Calculated properties

Calculations on ThOsSi3 (thorium osmium silicide) [I4mm, no. 107] with r²SCAN+rVV10 (remark: doubtful: it includes the strain energy of another functional's geometry) yield an E_f of -0.71 eV atom⁻¹. With AM05, we obtain for Pt4NiAl5 [Cmmm] (remark: doubtful: it includes the strain energy of another functional's geometry) an E_f of -0.85 eV atom⁻¹. Calculations on Ag6Al2Ga4S3Se9 [P1, no. 1] with PET-OMat-S+D3(BJ) (machine-learned potential) yield an E_f of -0.50 eV atom⁻¹. Calculations on ordered Ba0.2Ca0.8Te0.4Se0.6 [Cm, no. 8] with DFT-LDA (remark: doubtful: it includes the strain energy of another functional's geometry) yield an E_f of -1.87 eV atom⁻¹.